Simulation summary

Calculations on AlN in the flat-layer P6_3/mmc-type hexagonal structure (planarity imposed), cation sites 6.25% occupied by Si and 2.08% vacant for charge neutrality (clamped to the wurtzite phase's (0001) plane at -3% biaxial strain, one quasi-random Al44Si3N48 cell) with DFT-LDA (remark: not checked against measurements) yield an energy referenced to the wurtzite film of 617.9 meV per formula unit.